DFT results

We ran PET-MAD-S 1.6 (machine-learned potential) on ordered SrZn$_{2}$Ge$_{0.5}$Si$_{1.5}$ (P-4m2, tetragonal) (ε$_{biax}$ = +1% in the (001) plane) and found that its total energy per atom referenced to zero strain is 1.413 meV/atom and its average in-plane normal stress (+ tensile, − compressive) is 1.160 GPa.
When orthorhombic silicon(IV) selenide (Ibam, orthorhombic) (ε$_{biax}$ = +3% in the (001) plane) is calculated with r²SCAN+D3(BJ), the total energy per atom referenced to zero strain is 3.037 meV/atom and the average in-plane normal stress (+ tensile, − compressive) is 0.569 GPa.